DFT results

[LAK on r²SCAN geometries] low-density a-InGaZnO₄ (ρ = 4.75 g/cm³), O atom (of a hydroxyl; neighbours Zn at 2.08 Å (which has 4 O), Zn at 2.13 Å (4 O), In at 2.17 Å (5 O); H at 0.971 Å; 0.97 Å from the defect) at interstitial H (charge -1; as a hydroxyl; nearest metals Zn at 2.5 Å, In at 2.6 Å, Zn at 2.6 Å, In at 3.0 Å and Zn at 3.0 Å) (remark: such values missed their lab check; a learned potential made the glass; it may ionize in a larger cell; metals trap two of the electrons, and in HSE06 such forms are almost never as stable as charge +1): electric quadrupole coupling constant C_Q of the O-17 nucleus = -6.64 MHz, quadrupolar asymmetry = 0.47